Computed values

Calculations on PdFr2F5 in P4/mmm (+1% biaxial strain in the (001) plane) with PBEsol yield a mean atomic volume of 22.9 A^3/atom.